* Ba2SrSO6 (Fm-3m): hybrid DFT (HSE06) bulk modulus B0 125 GPa
* Ba2OsBiO6 (R-3): DFT (r2SCAN) (remark: not the ground state) cell volume per atom 15 Å³/atom
* Ag3AuCa2 (R-3m, no. 166): DFT (r2SCAN) calculated band-gap energy 0.0 eV
* HLiO3Pr2 (Immm, no. 71): DFT (PBEsol) heat of formation -2.6 eV per atom
* orthorhombic indium orthovanadate, under uniaxial strain of +1.6% in the [100] direction, other dimensions fixed: DFT (PBEsol) lowest optical phonon frequency at Γ (imaginary shown as negative) 102.0 cm-1, orientationally averaged electronic relative permittivity εr,∞ 4.164, static refractive index n(0) averaged over directions 2.041
* CdZnSeTe (P3m1): PBEsol0+SOC calculated band-gap energy 1.3 eV
* AgBaLaS3 (Cmcm, no. 63), +3% strain applied along the [001] axis: PBEsol+D3(BJ) total energy per atom referenced to zero strain 5.457 meV/atom, uniaxial tensile stress (negative in compression) 2.459 GPa
* Al5Cu (C2/m, no. 12): DFT (r2SCAN) average DOS within approximately ±0.4 eV of the Fermi level 0.370 states/eV per atom, highest phonon frequency at q = 0 for the cell used in the calculation 349.7 cm-1
* CaGaPt (P6_3/mmc, no. 194): hybrid DFT (HSE06) (remark: doubtful: it includes the strain energy of another functional's geometry) heat of formation -0.9 eV per atom
* N2VW (P-6, no. 174): hybrid DFT (HSE06) average DOS within approximately ±0.4 eV of the Fermi level 0.398 states/eV per atom
* Ge2Si2TaTi (C2, no. 5): DFT (r2SCAN) average DOS within approximately ±0.2 eV of the Fermi level 0.285 states/eV per atom, direction-averaged Drude plasma frequency 4.381 eV, directionally averaged resistivity–mean free path product 19.22 10⁻¹⁶ Ω m²
* Al6Si5 (R-3c, no. 167): DFT (PBEsol) (remark: doubtful) static k value 47
* AgAuZr2 (I4/mmm, no. 139): DFT (r2SCAN) average DOS within approximately ±0.2 eV of the Fermi level 1.004 states/eV per atom, average electron speed at the Fermi level 5.099 10⁵ m/s, unscreened plasma frequency along c 5.950 eV, ρλ along the c-axis 8.922 10⁻¹⁶ Ω m²
* AgCl3Na2 (Immm, no. 71), ε_biax = +2% in the (001) plane, all other strains zero: PBE0 lowest optical phonon frequency at Γ (imaginary shown as negative) 48.81 cm-1
* AuPd2Zn3 (P4/mmm, no. 123): DFT (r2SCAN) average DOS within approximately ±0.2 eV of the Fermi level 0.287 states/eV per atom
* MgO4Zn3 (Amm2, no. 38): optB88-vdW cell volume per atom 13 Å³/atom